DFT results

When the (111) surface of L12 Pt3In in Pm-3m (11.5 Å film) is calculated with PBEsol+SOC, the density of states N(E) averaged over approximately EF ± 0.2 eV is 0.810 states/eV per atom.
When Y10Ga3As3 in P-62m is calculated with hybrid DFT (HSE06), the density of states N(E) averaged over approximately EF ± 0.4 eV is 0.458 states/eV per atom.
When the (11-20) facet of RbCaCl3 (rubidium calcium chloride) in R3c (15.1-Å-thick slab) is calculated with DFT (r2SCAN), the surface formation energy is 0.30 J/m².
When Ta5TiFe2 in P-4m2 is calculated with MACE-MPA-0 (machine-learned potential), the heat of formation is -0.01 eV/atom.
We ran TM on a (100) film of SrScIn (about 7 Å thick (on the ordered crystal's own axes), with Mg for the outermost In) and found that its WF is 3.03 eV.
When Co_Mg in bridgmanite (magnesium metasilicate) in Pnma (on 1 of 8 sublattice sites) is calculated with DFT (r2SCAN), the substitution energy E_sub is 4.15 eV.
We ran DFT (PBEsol) on Ta4SnC2P in P-6m2 and found that its softest optical mode frequency at q = 0 (negative if unstable) is 74.11 cm-1.
When ScAsTe in Pnma is calculated with DFT (r2SCAN) (remark: doubtful), the CBM effective mass is 0.19 m_e.
When the (11-20) facet of KZrTe2 in R3m (8.1-Å-thick slab) is calculated with MS0 (remark: doubtful: it includes the strain energy of another functional's geometry), the surface formation energy is 0.31 J/m².
When Zr6FeAs2 in P-62m is calculated with hybrid DFT (HSE06), the heat of formation is -0.63 eV/atom.
When TiIrCo4 in F-43m is calculated with DFT (r2SCAN) (remark: doubtful), the magnetization M is 1.15 μB per atom.
When K2SnI6 in P21/c is calculated with DFT (r2SCAN) (remark: doubtful), the directionally averaged hole effective mass (harmonic mean) is 2.393 m_e.
When YLu2Sc3Pd6 in Immm is calculated with DFT (PBEsol), the bulk modulus K is 115 GPa.
We ran PBEsol+DMFT on Co2Pd6Ni in Fmmm and found that its largest local d moment surviving at long times in the paramagnet is 1.861 Bohr magnetons and its largest equal-time local magnetic moment of any d shell is 1.994 Bohr magnetons.
When the (001) facet of CaMg2Cu2 in C2/m (10.0-Å-thick slab) is calculated with HSE12s, the density of states N(E) averaged over approximately EF ± 0.2 eV is 0.411 states/eV per atom.
When the (010) surface of Ca2CdAsBi in Cmc21 (8.1 Å film) is calculated with r2SCAN+D3(BJ)-ATM, the theoretical band gap is 0.88 eV.
We ran DFT (LDA) on In_Al^0 (next to 10 Al and 2 In) in InAl8 in I4/mmm (27-site supercell, μ_Al at the Al-rich limit) (remark: doubtful: it includes the strain energy of another functional's geometry) and found that its defect formation enthalpy ΔHf is -0.14 eV.
When ordered Cu2Sn0.5Si0.5SeTe2 in Cm is calculated with AM05, the density of states N(E) averaged over approximately EF ± 0.4 eV is 0.315 states/eV per atom.
When the (110) facet of Nb4Ru5Zn in P4/mmm (4.4-Å-thick slab) is calculated with hybrid DFT (HSE06) (remark: doubtful), the density of states N(E) averaged over approximately EF ± 0.2 eV is 0.593 states/eV per atom.
We ran DFT (r2SCAN) on In_Be in wurtzite beryllium oxide (on 1 of 18 sublattice sites) and found that its total spin magnetic moment of the cell is 0.995 Bohr magnetons and its largest atomic spin magnetic moment is 0.301 Bohr magnetons.
When Na2YInI6 in R3 is calculated with hybrid DFT (HSE06), the lattice parameter a is 8.098 angstrom and the unit-cell edge length c is 22.30 angstrom.
We ran DFT (PBEsol) on the (010) facet of β-SrHN (3.9-Å-thick slab) and found that its conduction band minimum below the vacuum level is 1.68 eV.
We ran DD-r2SCANH on V_Ga^0 (site 2 of 2) in Mg3Ga2SnO8 in Cm (28 atoms per supercell) (remark: doubtful) and found that its theoretical largest eigenvalue gap in the neighborhood of the Fermi level is 3.424 eV.
When ordered Ga0.8Al0.2P0.2Sb0.8 in Imm2 is calculated with DFT (r2SCAN), the theoretical band gap is 0.49 eV.
When YNi2Ga in P63/mmc is calculated with DFT (PBEsol), the heat of formation is -0.57 eV/atom.
We ran EAM (force field) on Zr2Co2Au in P4/mbm (remark: doubtful: it relaxed to a cell whose proportions differ from the given one's by over 8%) and found that its c44 is 72.30 GPa, its Poisson's ratio (Hill) is 0.396, its longitudinal wave speed cL in a polycrystal is 4.492 km s⁻¹, its transverse elastic wave velocity in the polycrystal is 1.864 km s⁻¹ and its Debye temperature (elastic) is 243.8 K.
When the (001) facet of PbFCl-type NdSF (13.6-Å-thick slab) is calculated with hybrid DFT (HSE06), the magnetization M is 1.00 μB per atom.
When the (101) facet of Sc2HfRu3 in P4/mmm (12.1-Å-thick slab) is calculated with WC, the density of states N(E) averaged over approximately EF ± 0.2 eV is 0.722 states/eV per atom.
When V_Sc^0 (site 4 of 4) in ordered Sc0.875Al0.125N in Pmmm (32-site supercell, all Δμ = 0 relative to the elemental phases) is calculated with AM05 (remark: doubtful: it includes the strain energy of another functional's geometry), the defect formation enthalpy ΔHf is 9.49 eV.
We ran rVV10 on Sn substituting for Nb (site 5 of 5) in TaNb5Co7 in R3m (20% Sn) and found that its density of states N(E) averaged over approximately EF ± 0.4 eV is 1.419 states/eV per atom, its spin polarization P close to the Fermi level is -14.39 %, its total spin magnetic moment of the cell is 2.872 Bohr magnetons and its largest atomic spin magnetic moment is 0.785 Bohr magnetons.
We ran DFT (r2SCAN) on In_Ag in SrMg4AgZn2 in R-3m (on 1 of 4 sublattice sites) and found that its substitution energy E_sub is 0.19 eV.
We ran DFT (r2SCAN) on a neutral F vacancy (site 3 of 3) in CrF5 in C2/c (36-atom cell, Cr-rich) (remark: doubtful: it includes the strain energy of another functional's geometry) and found that its defect formation enthalpy ΔHf is -1.98 eV.